DFT results

## CdN3O6Tl (space group R3)
r2SCAN results
electron band mass: 2.33 mₑ